Computed values

| Formula | Space group | System | Method | Remark | Result |
|---|---|---|---|---|---|
| orthorhombic Cd$_2$S$_3$Sr | Cmmm | - | PET-MAD-S 1.6 (machine-learned potential) | - | volume per atom 26 A^3/atom |
| monoclinic Ba$_2$Cu$_5$S$_6$Y | C2/m | biaxial ε$_∥$ = +0.75%, (100) plane | PBE | - | volume per atom 21 A^3/atom |
| orthorhombic ZnSiN2 | Pna21 | - | PBE | - | volume per atom 11 A^3/atom |
| Al1 Bi4 In3 | P-43m, cubic | - | PBEsol | doubtful | VRH shear modulus G 12.39 GPa; polycrystalline Young's modulus (Hill) 33.36 GPa; elastic constant C$_{11}$ 50.85 GPa; elastic constant C$_{12}$ 28.98 GPa; elastic constant C$_{44}$ 13.46 GPa; Poisson's ratio (Voigt–Reuss–Hill average) 0.347 |